Within HSE06, C8H6N6O5 (P-1, no. 2) is found to have a calculated minimum vertical gap between the valence and conduction bands of 3.88 eV and a calculated band-gap energy (incl. SOC) of 3.83 eV.

Within r2SCAN, ThGa2 (P6/mmm, no. 191) is found to have an absorption cross section per unit volume of a small sphere in water from 400 to 700 nm of 13 μm²/μm³ and an absorption cross section per unit volume of a small sphere in water from 700 to 1350 nm of 3.9 μm²/μm³.